First-principles data

| Formula | Symmetry | Case | Method | Result |
|---|---|---|---|---|
| GaAl5P5As | Cm | at 1 GPa | PBEsol | low-frequency dielectric constant 11 |
| yttrium sulfide | C2/m | - | r2SCAN | highest Γ-point phonon frequency of the simulation cell 310.6 1/cm |
| Mg6ZnSi | Pm-3 | - | r2SCAN | dimensionless electron–phonon coupling λel-ph 0.518; conduction-electron mean free path at 300 K 7.739 nm |
| SrYAgSe3 | C2/m | - | mBEEF | directionally averaged hole effective mass (harmonic mean) 0.431 m_0 |